Within DFT-r2SCAN, an In atom (with a share of the trapped electrons; neighbours O at 2.19, 2.22, 2.28 and 2.42 Å; nearest metal Ga at 2.94 Å; 1.74 Å from the defect) at an O vacancy (charge 0; the missing O was bonded to 3 In; nearest metals In at 1.7 Å, In at 2.0 Å, In at 2.2 Å, In at 3.2 Å and In at 3.3 Å) in amorphous InGaO_x (In/Ga = 2/1) (remark: such values missed their lab check, which had only other elements; a learned potential made the glass) is found to have a C_Q(¹¹⁵In) of -226 MHz and an EFG asymmetry parameter η of 0.72.
A carbon atom occupying an aluminum lattice site neighboring a fluorine atom occupying an oxygen lattice site in sapphire (Al2O3) (charge +3, spin 1/2, about C1 symmetry, nucleus: C with 3 O at 1.29 to 1.30 Å, part of the defect, 2.85 Å from the atom with the most spin) was studied in DFT-HSE06, where its isotropic ¹³C hyperfine coupling constant equals -0.07 MHz, its axial component b of the carbon-13 hyperfine tensor (A∥ = a + 2b) equals 0.81 MHz and its site spin magnetisation (Voronoi-cell integration) equals 0.001 electrons.
Within r2SCAN-D4//ωB97X-D3(BJ), the reactant complex of the gas-phase oxidative addition Ru(Me-amd)2(CO) + CH3CH2I → Ru(Me-amd)2(C2H5)I(CO) (singlet; Me-amd: N,N'-dimethylacetamidinate) (remark: not checked against measurements) is found to have an enthalpy change from the free reactants at 298 K of -65.1 kJ mol⁻¹.
Within rev-vdW-DF2, the vaporization of solid BiF5 to BiF5(g) (chain structure, space group I4/m, 1 formula unit per primitive cell) (remark: this method missed its lab check on differences between like compounds; probably too high, as the crystal has no thermal expansion or disorder; the crystal's bond lengths may be wrong, to judge by measurements) is found to have a ΔS_sub(298 K, 1 bar) of 185 J/(mol K).
Within r2SCAN-D4//ωB97X-D3(BJ), the gas-phase dissociation CrO2H(NMe2) → Cr(O)H(NMe2) + O (remark: not checked against measurements; the double hybrid and the other functionals disagree) is found to have a bond cleavage energy at 0 K of 5.85 eV.
A beryllium atom occupying a gallium lattice site neighboring a manganese atom occupying a gallium lattice site in hexagonal GaN (defect charge +1, Cs point symmetry) was studied in RPBE at r2SCAN's lattice, where its interatomic distance d_Be–N from the defect Be, averaged over 3 adjacent N atoms equals 1.747 Å.
Within rev-vdW-DF2, HCOOH adsorbed on Ru(0001) precovered with 5.9 Cl per nm² (1.02 nm² cell) is found to have a net Bader charge of the adsorbate of -0.01 e, a ΔΦ_ads of -0.45 eV and a wavenumber of the stiffest harmonic adsorbate mode of 3026 cm^-1.
Within RPBE//r2SCAN+rVV10, the reaction Zr(N2H4)* + N2H4(g) → Zr(N2H4)2* at a top Zr atom (originally bonded to 6 F; already out on the surface, 6.4 Å from its lattice site) on fluorinated monoclinic ZrO2(-111), with 18.0 F per nm² (in a rebuilt form of the surface, 1.33 nm² cell) (remark: not checked against measurements; a state may be metastable; includes a rearrangement of the surface; the surface has many rebuilt forms, and lower ones may exist; the surface is metastable, as it has a lower form) is found to have a reaction energy of ligand uptake of -1.15 eV.
Within LAK on r2SCAN geometries, an O atom (bonded to 1 In and 3 Zn; 3.69 Å from the defect) at interstitial H (charge -1; as a hydroxyl; nearest metals Zn at 2.4 Å, Zn at 2.4 Å, Zn at 2.7 Å, Zn at 2.7 Å and Zn at 3.0 Å) in amorphous InZnO_x (In/Zn = 1/5) (remark: such values missed their lab check; a learned potential made the glass; it may ionize in a larger cell; metals trap two of the electrons, and in HSE06 such forms are almost never as stable as charge +1; includes a lasting rearrangement of the glass) is found to have a C_Q(¹⁷O) of 3.43 MHz.
H-decorated B_Si near the (001) Si–Si4O5N2 interface (z = 3.5 Å into Si, with z = 0 at interface 1) was studied in DFT-r2SCAN (remark: one site in one model; not checked against measurements), where its passivation reaction energy referenced to molecular H2 (EF at Si mid-gap, negative = exothermic) equals 0.24 eV.
An O atom (bonded to 3 Ga; 3.58 Å from the defect) at interstitial H (charge +1; as a hydroxyl; nearest metals Ga at 2.3 Å, In at 2.6 Å, In at 2.7 Å, In at 2.9 Å and In at 2.9 Å) in a-InGaZnO (In:Ga:Zn = 2:3:1) was studied in DFT-r2SCAN (remark: not checked against measurements; a learned potential made the glass; without the cell's charged background, about 0.2 eV higher per unit of positive charge; with the core hole its sign may differ), where its O 1s binding energy shift without final-state effects, relative to the O average in the defect-free film equals 0.35 eV and its initial-state contribution to the O 1s binding energy shift, referenced to the same atom with no defect present equals 0.12 eV.
An In atom (with a share of the trapped electrons; neighbours O at 2.14, 2.15 and 2.26 Å; nearest metal In at 2.85 Å; 2.05 Å from the defect) at an O vacancy (charge 0; the missing O was bonded to 3 In and 1 Zn; nearest metals In at 2.1 Å, In at 2.1 Å, Zn at 2.6 Å, In at 2.9 Å and Zn at 3.7 Å) in a-InGaZnO (In:Ga:Zn = 10:1:1) was studied in HSE06 on r2SCAN geometries (remark: such values missed their lab check, which had only other elements; a learned potential made the glass; the sign means little, as η is near 1), where its C_Q(¹¹⁵In) equals 364 MHz and its EFG asymmetry parameter η equals 0.92.